Within DFT-PBEsol, the point defect N(O) in magnesium oxide (space group Fm3̄m) (charge state -1) is found to have a N–Mg distance to the 6 nearest Mg neighbors of 2.06 angstrom and a N–Mg stretching force constant for the 6 nearest Mg neighbors of 4.4 eV/Å².